Computed values

[RPBE//r2SCAN+rVV10] hydroxylated α-Al2O3(0001), with 15.3 bridging OH per nm², reaction O-H* + Al(iBu)3 → O-Al(iBu)2* + isobutane (first ligand exchange), 1.37 nm² cell (remark: not checked against measurements): adsorption energy prior to reaction (negative values indicate binding) = 0.58 eV, reaction energy after byproduct desorption, relative to the separated reactants = -1.48 eV, energy of the separated products relative to the separated reactants for the best site identified = -1.60 eV, energy of the adsorbed products relative to the separated reactants, prior to desorption = -1.22 eV, energy required to desorb the gaseous product = -0.26 eV
[r2SCAN meta-GGA] GaAlAs₂ (space group P-4m2) in which Si replaces 3.12% of the Ga atoms (3.4×10²⁰ cm⁻³), ordered alloy, periodic array of neutral dopants, at the undoped r2SCAN lattice, no spin-orbit coupling (remark: the same calculation in HSE06 missed its lab check): computed doping-induced band gap change between the host-like band edges = -0.047 eV
[LC-ωPBE] dangling bond on a Ge atom back-bonded to three O atoms near the interface between nitrided GeO₂ and Ge(001), 5.1 Å into the amorphous GeO2 from interface 1, total charge 0, reaction: Ge• + HF → Ge-F + H (remark: one path at one site in one model; the released atom ends up bonded, not free; an end point may not be fully relaxed; more than one step, with one saddle converged; not checked against measurements): TS energy referenced to the separated reactants, neutral dangling bond and gas-phase HF = 1.51 eV
[r2SCAN meta-GGA] 2H-MoS₂, rhenium on the molybdenum site complexed with nitrogen on the sulfur site, 2H polytype, at the measured lattice, charge 0, Cs symmetry, local vibrational mode: the highest of 4: harmonic vibrational frequency = 588 cm^-1, harmonic wavenumber after ¹⁴N → ¹⁵N isotopic substitution at the defect N atom = 570 cm^-1
[ωB97M-V/C-PCM//B3LYP-D4] aqueous Si(OH)₂F-OSiH₃ + HF₂⁻ reaction (Si–O cleavage, SiO₂ cluster model), 4 further explicit waters, etchant at 1 mol/L, associative path (remark: this method missed its lab check; the change with temperature is unreliable): log10 of the reaction rate per bond in 1/s from the Eyring equation at 80 °C with 1 M etchant = 6.6
[r2SCAN+rVV10] pair of parallel-oriented MoSi₂N₄ septuple layers stacked AbBcBbA BcCaCcB from bottom to top, at -4% biaxial strain, sites lettered from the bottom, anions in capitals (remark: not checked against measurements): E_v(K) vs. top-surface vacuum level = -5.933 eV, fraction of the VBM state localized on layer 1 from the bottom = 100 %, fraction of the VBM state localized on layer 2 from the bottom = 0.00 %, E_CBM(K) − E_vac (top side) = -3.088 eV, proportion of the conduction-band-edge state localised in layer 1 from the bottom = 0.00 %, proportion of the conduction-band-edge state localised in layer 2 from the bottom = 100 %
[r2SCAN-D4//ωB97X-D3(BJ)] gaseous RuO(CH3CH(CH3)O)F3: spin-state energy of the triplet with respect to the singlet = 8.5 kJ/mol
[r2SCAN meta-GGA] Pt₂Al₃ (P3̄m1, #164), free-standing 0.76 nm diameter [2-1-10] nanowire, 12 atoms per repeat, as Al7Pt5 (remark: this method missed its lab check on elements' work functions): work function Φ = 4.42 eV
[HSE06 on r2SCAN geometries] amorphous In-Ga-Zn-O (In:Ga:Zn = 2:1:1), O atom (bonded to 2 In and 1 Zn at 1.96 to 2.10 Å), defect-free, quenched sample 8 (remark: such values missed their lab check; a learned potential made the glass): C_Q (e²qQ/h) of ¹⁷O = 6.03 MHz
[PBE0-D3(BJ)/SMD//B3LYP-D4] reaction HCl + Sn(OH)₃(OSnF(OH)₂) → SnFCl(OH)₂ + Sn(OH)₄ in aqueous solution, undissociated molecules at 1 mol/L in pure water, no explicit solvent (remark: checked against only a few measurements): free energy of reaction ΔG_r (T = 25 °C) = -62.9 kJ/mol
[rev-vdW-DF2] EtSH adsorbed on bare tetragonal W2N(001), of the β-Mo2N type, coverage 0.68 per nm², intact (remark: the same calculation in r2SCAN+rVV10 missed its lab check; the surface is metastable, as it has a lower form; at best metastable, as a reacted form is lower in r2SCAN+rVV10): binding energy to the surface (negative if bound) = -1.49 eV
[r2SCAN meta-GGA] amorphous In-Ga-Zn oxide (In:Ga:Zn = 5:1:6), O atom (bonded to 3 In and 1 Zn; 2.71 Å from the defect) at interstitial H (charge -1; as H on metal; nearest metals Zn at 1.6 Å, In at 2.0 Å, In at 3.3 Å, In at 3.3 Å and Zn at 3.4 Å) (remark: not checked against measurements; a learned potential made the glass; usually not the lowest form at this charge; without the cell's charged background, about 0.2 eV higher per unit of positive charge; with the core hole its sign may differ): initial-state O 1s core-level shift (CLS) from the mean O binding energy in the defect-free film = 0.41 eV, initial-state ΔBE(O 1s) vs. the same atom without the defect = 0.11 eV
[HSE06 hybrid DFT] oxygen vacancy (V_O) in the vicinity of the HfO₂/Ge(001) interface, 0.4 Å into the amorphous HfO2 from interface 1, the upper (001) face of Ge against HfO2, at a site bonded to 2 Ge + 1 Hf (remark: one site in one model; one charge is only metastable; includes a wider rearrangement of the stack; the carrier is trapped on other atoms nearby; this method missed its lab check): (+1/0) charge transition level above the Ge VBM = -0.20 eV, trap level depth E_c − E_t for the +1/0 transition, relative to E_c of germanium = 0.87 eV, defect level (+1/0) above E_V of a-HfO₂ = 1.69 eV, trap level (+1/0) below E_C of a-HfO₂ = 3.87 eV
[HSE06//r2SCAN+rVV10] initially bare GaN(10-10), after replacing 1.0 N per nm² by 3 F each, reaction N(surface) + 3 HF(g) → 3 F(surface) + NH3(g), 0.99 nm² cell (remark: not checked against measurements): mean ΔE_rxn from zero up to this coverage = -3.98 eV
[r2SCAN meta-GGA] hexagonal La2O3 (P-3m1), Br migration by the interstitial mechanism, path: the lowest for long-range travel within one plane, charge -1 (remark: not checked against measurements): lowest eigenvalue of the saddle-point elastic dipole tensor relative to the orientation-averaged ground state (positive for lattice expansion) = -10.1 eV, second-largest eigenvalue of the migration dipole tensor P_sad − ⟨P_gs⟩, ground state averaged over its orientations, positive sign for dilation = -0.6 eV, highest principal value of the activation elastic dipole tensor (saddle point minus orientation-averaged ground state, positive for expansion) = 9.8 eV
[r2SCAN meta-GGA] extra Co atom in H-free amorphous silicon oxycarbide with 9% C, charge +1, mean over cells (remark: not checked against measurements; the glass is a bond-switching model): activation barrier for moving 10 Å from the ground-state site = 1.01 eV
[PBE0-D3(BJ)/SMD//B3LYP-D4] cleavage of the Si–O bond by H₃PO₄ in water for the SiF₃-OSiH₃ cluster model of SiO₂, 6 further explicit waters, etchant at 1 mol/L, associative path (remark: this method missed its lab check): free energy of adduct intermediate IM3 with respect to the isolated reactants at 25 °C = 27.6 kJ/mol, Gibbs free energy of the fourth transition state (Si-O bond cleavage) relative to the separated reactants at 25 °C = 48.0 kJ/mol, G_rel of the product complex (25 °C, reference: infinitely separated reactants) = 31.0 kJ/mol
[HSE06 hybrid DFT] β-Ga2O3 (C2/m), Co on Ga's site, on the Ga site with 6 O neighbours at a mean 2.00 Å, net spin 2 μB at charge 0 and 3 μB at charge -1, in a metastable form at charge 0 (remark: a lower electronic state was found; the host also self-traps holes; from an extrapolated curve; such barriers missed their lab check, and real ones can be far lower): classical barrier to hole trapping by the defect in charge state -1, from configuration-coordinate curves = 0.24 eV
[HISS] InGaZnO₄ (P2/m, #10), missing zinc atom complexed with aluminum on the gallium site, with its cations ordered, net spin 0 μB at charge 0 and 1 μB at charge -1, in a metastable form at charge 0 (remark: one charge is never the lowest (negative U); may be a broken-symmetry spin state): mass-weighted displacement ΔQ between charge states 0 and -1 = 5.50 amu^½ Å, largest single-atom relaxation between charge states 0 and -1 = 0.31 Å
[HSE06 ΔSCF on r2SCAN geometries] a-In-Zn-O (cation ratio In:Zn = 2:1), O atom (neighbours In at 2.11 Å (which has 5 O), In at 2.16 Å (5 O), In at 2.19 Å (6 O), In at 2.31 Å (6 O); 2.42 Å from the defect) at an O vacancy (charge 0; the missing O was bonded to 4 In; nearest metals In at 2.0 Å, In at 2.0 Å, In at 2.5 Å, In at 2.6 Å and In at 3.3 Å) (remark: not checked against measurements; a learned potential made the glass; it may ionize in a larger cell; includes a lasting rearrangement of the glass): O 1s core-level binding energy shift relative to the O average in the defect-free film = 0.04 eV
[LDA + Kubo-Greenwood on PBEsol geometries] MoSi₂ (I4/mmm, #139), antisite disorder, long-range order parameter 0.76, where 1 is ordered and 0 random, begun with parallel moments, atoms at rest, averaged over directions (remark: not checked against measurements; the true value may be far higher, owing to localization; the host has few or slow carriers, so it may be off severalfold; run without spin, though such a defect may be magnetic; relaxed without spin): residual resistivity ρ_↑ of the spin channel parallel to the initial magnetic moments = 790 μΩ cm, residual electrical resistivity of the down-spin subband alone (initial moments taken as spin up) = 790 μΩ cm
[optB88-vdW on rev-vdW-DF2 geometries] bare Rh(111), ordered monolayer of the phosphonic acid C18H39O3P (R-PO(OH)2 → RPO3H* + ½ H2, R = octadecyl), 3.22 molecules per nm², 1 per cell (remark: not checked against measurements): average reaction energy per adsorbate (uncoated surface and gas as reference, negative = favourable) = -3.51 eV
[r2SCAN meta-GGA] amorphous Ga-Zn oxide (Ga:Zn = 1:5), O atom (bonded to 1 Ga and 3 Zn at 1.88 to 2.16 Å), defect-free, quenched sample 5 (remark: such values missed their lab check; a learned potential made the glass): C_Q (e²qQ/h) of ¹⁷O = 4.04 MHz, η (EFG) = 0.70
[RPBE on r2SCAN geometries] Ru-site K in amorphous Ru₄₆W₂₈N₂₆, mean over sites (remark: not checked against measurements; a learned potential made the glass; only 2 sites gave a value): substitution energy relative to bulk K and bulk Ru = 3.60 eV